r2SCAN+rVV10 predicts that the (100) surface of Ge(SO3)(SeO3) (P213) has a surface energy σ of 0.9 J m-2.
DFT-r2SCAN gives the (10-11) surface plane of TlBa₄InTa₂O₁₂ (R-3) a surface energy σ of 1.2 J m-2.